Calculated properties

At the harmonic transition-state theory on optB88-vdW//rev-vdW-DF2 level, H–I bond scission in adsorbed HI to give adatoms on fluorine-precovered Ir(111) (13.6 F atoms/nm²) (A = 1.03 nm²) (remark: the same calculation in rev-vdW-DF2 missed its lab check on clean surfaces' barriers) shows a log10 of the reverse rate coefficient in s⁻¹ per surface site at 300 °C, for unit coverages of the reacting species of 7.1.
At the harmonic transition-state theory on rev-vdW-DF2 level, Rh(PF3)* dissociation into Rh* and PF3* on P-precovered Rh(111) (6.0 P/nm²) (A = 1.01 nm²) (remark: this method missed its lab check on clean surfaces' barriers; the surface itself rearranges; the barrier may be too high, as the path starts above the reactants' lowest state) shows a log10 of the reverse rate coefficient in s⁻¹ per surface site at 300 °C, for unit coverages of the reacting species of 4.6.
According to harmonic transition-state theory on RPBE//rev-vdW-DF2, the reaction BH3* → BH2* + H* on Mo(321) precovered with 3.6 N(CH3)2 per nm² (1.11 nm² cell) (remark: the layer rearranges into a higher form than its reference, and a lower one may exist) has a log10 of the reverse rate coefficient in s⁻¹ per surface site at 300 °C, for unit coverages of the reacting species of 8.2.